{"formula": "Ta2CrS5Se", "sg": "Cm", "case": "Bi substituting for Se, 1 in 4", "xc": "PBEsol+DMFT", "largest lasting magnetic moment of any d shell in the paramagnetic regime [Bohr magnetons]": 2.545, "largest instantaneous d-shell magnetic moment [Bohr magnetons]": 2.964}
{"formula": "SnCo2Fe4Si", "sg": "P-4m2", "xc": "HSE06", "DOS near EF (about ±0.4 eV) [states/eV per atom]": 0.318, "DOS spin polarization near EF [%]": -23.68, "largest local magnetic moment (spin contribution) [Bohr magnetons]": 3.280}
{"formula": "Zn2HgMg2Se5", "sg": "I-4m2", "xc": "PBEsol", "remark": "without LO-TO splitting", "ω_max(Γ) [cm-1]": 328}
{"formula": "In3Sc5N8", "sg": "R3m", "case": "Ti at the In position (site 1 of 3), 1 in 9", "xc": "r2SCAN", "calculated width of the largest electronic gap close to EF [eV]": 0.984, "calculated energy of the lowest unoccupied state relative to the highest occupied state [eV]": 0.000}
{"formula": "Nb5Ba2O9", "sg": "P4/mmm", "xc": "r2SCAN", "DOS near EF (about ±0.4 eV) [states/eV per atom]": 0.174}
{"formula": "(100) NbCs2Cl4I2 surface", "sg": "I4/mmm", "case": "15.4 Å film", "xc": "r2SCAN", "specific surface energy [J/m²]": 0.10}
{"formula": "TiZrN2H2", "sg": "P4mm", "xc": "LDA", "atomic volume [A^3/atom]": 10.0}
{"formula": "(10-10) Pd2PtY3Mg3 surface", "sg": "P-62m", "case": "12.6 Å film", "xc": "WC", "remark": "doubtful: it includes the strain energy of another functional's geometry", "specific surface energy [J/m²]": 1.36}
{"formula": "Fe4CoAl2", "sg": "R-3m", "xc": "r2SCAN", "magnetic moment [μ_B/atom]": 1.43}
{"formula": "PbPtAsO6", "sg": "P312", "case": "neutral As self-interstitial, 27-atom cell, from the pure elements", "xc": "HSE06", "remark": "doubtful: it includes the strain energy of another functional's geometry", "energy of formation [eV]": -1.17}
{"formula": "TiIr2In", "sg": "I4/mmm", "case": "Hf substituting for Ti, 12.5% Hf", "xc": "r2SCAN", "unit-cell edge length a [Å]": 4.211, "c [Å]": 7.144, "average distance from the impurity site to the 12 nearest atoms [Å]": 2.865, "volumetric strain based on volume per atom [%]": 0.948}
{"formula": "AuPt2Mg3", "sg": "P4/mmm", "case": "neutral Mg on the Au site, 54-atom cell", "xc": "r2SCAN", "average nearest-neighbor outward relaxation at the defect site [Å]": 0.018, "largest displacement of a host atom [Å]": 0.130}